a-Al₂O₃ with an OH site density of 7.2 sites/nm², bis(ethylbenzene)molybdenum adsorbed on a full inhibitor layer of acetic acid (bound by AcOH + OH* → C2H3O2* + H2O; 5.4 per nm²), 1.11 nm² supercell, gas pressure 10 Pa
functional: transition-state theory on r2SCAN+rVV10
remark: not checked against measurements; one patch of a glass that a learned potential made; the reference layer relaxed to a lower form; the slab has a lower form; with estimated vibrations
log10 of the equilibrium fractional coverage by the intact molecule, ignoring reactions (250 °C): -7.7

a-SiO₂ with an OH site density of 4.1 sites/nm², (2,4-dimethylpentadienyl)(ethylcyclopentadienyl)ruthenium adsorbed on a full inhibitor layer of acetic acid (bound by AcOH + OH* → C2H3O2* + H2O; 3.4 per nm²), less one molecule per cell,, 1.45 nm² supercell, gas pressure 10 Pa
functional: transition-state theory on HSE06-D3(BJ)//r2SCAN+rVV10
remark: not checked against measurements; one patch of a glass that a learned potential made; the slab has a lower form; with estimated vibrations
log10 of the equilibrium fractional coverage by the intact molecule, ignoring reactions (250 °C): -7.6

NH₂/NH-terminated amorphous Si₃N₄ (4.3 NH₂/nm², 4.3 NH/nm²), tetrakis(ethylmethylamido)hafnium adsorbed, 2.33 nm² supercell, gas pressure 10 Pa
functional: transition-state theory on ωB97M-V//r2SCAN+rVV10
remark: not checked against measurements; one patch of a glass that a learned potential made; the slab has a lower form
log10 of the equilibrium fractional coverage by the intact molecule, ignoring reactions (250 °C): -5.1

bare Ru(0001), RuO4 adsorbed on a full inhibitor layer of benzaldehyde (bound by benzaldehyde → C7H5O* + ½ H2; 2.5 per nm²), 1.57 nm² cell, gas at 10 Pa
functional: transition-state theory on optB88-vdW//r2SCAN+rVV10
remark: not checked against measurements; with estimated vibrations
log10 of the equilibrium fractional coverage by the intact molecule, ignoring reactions (250 °C): 0.0

clean W(110) surface, trimethylaluminium adsorbed on a full inhibitor layer of (dimethylamino)trimethylsilane (bound by SiMe3(NMe2) → SiC5H14N* + ½ H2; 2.0 per nm²), 1.48 nm² supercell, gas pressure 10 Pa
functional: transition-state theory on rev-vdW-DF2//r2SCAN+rVV10
remark: not checked against measurements; with estimated vibrations
log10 of the equilibrium fractional coverage by the intact molecule, ignoring reactions (250 °C): -8.3

clean Cu(111) surface, bis(cyclopentadienyl)ruthenium adsorbed on a full inhibitor layer of aniline (bound by aniline → C6H6N* + ½ H2; 5.4 per nm²), less one molecule per cell,, 1.48 nm² supercell, gas pressure 10 Pa
functional: transition-state theory on r2SCAN+rVV10
remark: not checked against measurements; with estimated vibrations
log10 of the equilibrium fractional coverage by the intact molecule, ignoring reactions (250 °C): -7.4

a-HfO₂ with an OH site density of 6.7 sites/nm², MoO2Cl2 adsorbed on a full inhibitor layer of butylphosphonic acid (bound by BuPO3H2 + OH* → PC4H10O3* + H2O; 3.3 per nm²), less one molecule per cell,, 1.19 nm² supercell, gas pressure 10 Pa
functional: transition-state theory on HSE06-D3(BJ)//r2SCAN+rVV10
remark: not checked against measurements; one patch of a glass that a learned potential made; with estimated vibrations
log10 of the equilibrium fractional coverage by the intact molecule, ignoring reactions (400 °C): -5.0

bare (100) face of TiN, MoOF4 adsorbed on a full inhibitor layer of butanethiol (bound by BuSH → C4H9S* + ½ H2; 5.6 per nm²), 1.78 nm² supercell, gas pressure 10 Pa
functional: transition-state theory on optB88-vdW//r2SCAN+rVV10
remark: not checked against measurements; its electronic state is in doubt; the adsorbed precursor is ionized, so this holds only at about one per cell; the reference layer relaxed to a lower form; with estimated vibrations
log10 of the equilibrium fractional coverage by the intact molecule, ignoring reactions (400 °C): -7.3